{"formula": "Cu(acac)2 adsorbed on bare Cu(111)", "case": "coverage 0.67 per nm², intact", "xc": "r2SCAN+rVV10", "shortest bond length between adsorbate Cu and surface Cu [angstrom]": 2.50, "length of the shortest adsorbate-to-surface C-Cu bond [angstrom]": 2.27, "length of the shortest adsorbate-to-surface O-Cu bond [angstrom]": 2.22, "largest adsorption-induced change in Cu-O bond length [angstrom]": 0.174, "largest change in C-C bond length on adsorption [angstrom]": 0.050, "largest adsorption-induced change in C-O bond length [angstrom]": -0.026}
{"formula": "Cu(iPr-amd) adsorbed on Al-terminated θ-CuAl2(001) precovered with 3.8 CH3 per nm²", "case": "1.83 nm² cell, iPr-amd: N,N'-diisopropylacetamidinate", "xc": "rev-vdW-DF2", "remark": "the surface itself rearranges; the layer rearranges into a lower form than its reference; the search may have missed a lower arrangement of the layer", "shortest Cu(adsorbate)–Cu(surface) bond length [angstrom]": 2.33, "d(Cu_ads–Al_surf), shortest [angstrom]": 2.54, "d(N_ads–Al_surf), shortest [angstrom]": 1.96, "maximum C-C bond length within the adsorbate [angstrom]": 1.53, "intramolecular Cu–N bond length of the adsorbed species [angstrom]": 1.90, "longest C-N bond length in the adsorbate [angstrom]": 1.49}